tetragonal IrRuBaGe$_{2}$ (100) surface (space group I$\bar{4}$m2), 4.3 Å film by r2SCAN => specific surface energy 1.45 J/m²
trigonal ordered Mg$_{0.5}$Zn$_{0.5}$S (11$\bar{2}$0) surface (space group P3m1), 3.9 Å film by mBEEF => ionization potential 6.99 eV
Yb2H2BrCl (space group P4mm) by r2SCAN => Debye characteristic temperature from elastic data 218.4 K
tetragonal Sc$_{6}$C$_{2}$Bi$_{3}$ (101) surface (space group I4/mmm), 4.3 Å film by PBEsol => specific surface energy 1.03 J/m²